With HSE, we obtain for K2NaAgF6 [Fm-3m, no. 225] (at the lattice parameters of K2NaCuF6) (remark: doubtful: the cells may be in different spin or electronic states, so their differences needn't come from the stated change; without LO-TO splitting) an ω_max(Γ) of 543 cm-1.
Calculations on MgCuO2 [Cmme, no. 67] (+3% strain along [010], no Poisson relaxation) with SevenNet-0 (machine-learned potential) (remark: without LO-TO splitting) yield an ω_max(Γ) of 467 cm-1.
Calculations on BaZnTe2O7 [Ama2] (at 5 GPa) with GGA-PBEsol (remark: without LO-TO splitting) yield an ω_max(Γ) of 782 cm-1.
With GGA-PBEsol, we obtain for TiCoSi [P63mc] (remark: without LO-TO splitting) an ω_max(Γ) of 397 cm-1.